Ta5W4 (space group I4/mmm) (face: (1 1 0)) was studied in r2SCAN meta-GGA, where its (110) surface energy (lowest-energy termination) equals 2.63 J/m² and its work function of the most stable (110) termination equals 4.93 eV.
Within r2SCAN meta-GGA, CuNiO4Pd (space group Imma) (face: (1 1 0)) is found to have a (110) surface energy (lowest-energy termination) of 0.84 J/m².
Within r2SCAN meta-GGA, HfOs2Sc (space group Fm-3m) (face: (1 1 0)) is found to have a (110) surface energy (lowest-energy termination) of 1.96 J/m².
Within r²SCAN+rVV10, Ca2Bi (space group I4/mmm) (face: (1 1 0)) is found to have a (110) surface energy (lowest-energy termination) of 0.69 J/m².